Simulation summary

Q: What does PBEsol+DMFT give for CoYSb2 (P4/nmm, tetragonal)?
A: The largest persistent d-electron local moment in the paramagnet is 0.619 Bohr magnetons, the maximum instantaneous local moment of a d shell is 1.485 Bohr magnetons and the quasiparticle mass renormalization is 2.122.

Q: What does PBEsol+DMFT give for CuCo4 (P-6m2, hexagonal)?
A: The largest persistent d-electron local moment in the paramagnet is 0.771 Bohr magnetons and the maximum instantaneous local moment of a d shell is 1.603 Bohr magnetons.

Q: What does PBEsol+DMFT give for the Ca_i^0 defect in RuCaO4 (I41/amd, tetragonal) (48-atom cell)?
A: The largest persistent d-electron local moment in the paramagnet is 1.276 Bohr magnetons and the maximum instantaneous local moment of a d shell is 1.950 Bohr magnetons.

Q: What does PBEsol+DMFT give for Ru2AgCu3 (Pm)?
A: The largest persistent d-electron local moment in the paramagnet is 0.452 Bohr magnetons, the maximum instantaneous local moment of a d shell is 1.580 Bohr magnetons and the quasiparticle mass renormalization is 1.372.

Task: estimate the PBEsol+DMFT result for Ni2PdPt2Fe2(100) surface (C2/m, monoclinic) (8.1 Å film).
Answer: largest persistent d-electron local moment in the paramagnet 2.934 Bohr magnetons and maximum instantaneous local moment of a d shell 3.041 Bohr magnetons

Q: What does PBEsol+DMFT give for IrNb2HfO8(010) surface (Cmmm, orthorhombic) (10.2 Å film)?
A: The largest persistent d-electron local moment in the paramagnet is 0.020 Bohr magnetons and the maximum instantaneous local moment of a d shell is 1.409 Bohr magnetons.

Q: What does PBEsol+DMFT give for N substituting for C (site 1 of 3) in Zr4NbC5 (R-3m) (2.86% N)?
A: The largest persistent d-electron local moment in the paramagnet is 0.098 Bohr magnetons and the maximum instantaneous local moment of a d shell is 1.647 Bohr magnetons.

Task: estimate the PBEsol+DMFT result for the V_Ni^0 defect in AlNiPd4P (P4/mmm, tetragonal) (28-atom cell).
Answer: largest persistent d-electron local moment in the paramagnet 0.089 Bohr magnetons and maximum instantaneous local moment of a d shell 0.989 Bohr magnetons

Q: What does PBEsol+DMFT give for WCoP2(11-20) surface (P63/mmc, hexagonal) (8.2 Å film)?
A: The largest persistent d-electron local moment in the paramagnet is 0.132 Bohr magnetons, the maximum instantaneous local moment of a d shell is 1.363 Bohr magnetons and the quasiparticle mass renormalization is 1.122.

Q: What does PBEsol+DMFT give for Zn substituting for Al in HfFePtAl (F-43m) (1 in 8)?
A: The largest persistent d-electron local moment in the paramagnet is 1.144 Bohr magnetons and the maximum instantaneous local moment of a d shell is 1.914 Bohr magnetons.

Q: What does PBEsol+DMFT give for Ti4O5 (I4/m, tetragonal)?
A: The largest persistent d-electron local moment in the paramagnet is 0.169 Bohr magnetons and the maximum instantaneous local moment of a d shell is 1.435 Bohr magnetons.

Task: estimate the PBEsol+DMFT result for Ti2S3Te (Pm, monoclinic).
Answer: largest persistent d-electron local moment in the paramagnet 0.101 Bohr magnetons, maximum instantaneous local moment of a d shell 1.496 Bohr magnetons and quasiparticle mass renormalization 1.114